Computed values

* GB diffusion of self-interstitial Ru in CsCl-type RuAl along the symmetric Σ5 (210) boundary with tilt axis [001]: GGA-PBEsol (remark: not checked against measurements; the defect's lowest form includes an antisite, and might come apart) segregation energy relative to the same defect in bulk RuAl (negative = favourable) -3.17 eV